| compound | case | method | remark | result |
|---|---|---|---|---|
| CH3CHO* dissociation to CH3CO* + H* at the (0001) surface of ruthenium | - | RPBE//rev-vdW-DF2 | - | intrinsic activation energy of the surface step, from the adsorbed reactant 0.06 eV; ETS − E(gas-phase reactant) -0.14 eV |
| the reaction MoOCl4* → MoOCl3* + Cl* on Mo(321) precovered with 10.8 H per nm² | 1.11 nm² cell | r2SCAN+rVV10//rev-vdW-DF2 | the same calculation in rev-vdW-DF2 missed its lab check on clean surfaces' barriers; it may split as it lands; the top lies below the separated reactants or products | intrinsic activation energy of the surface step, from the adsorbed reactant -0.02 eV |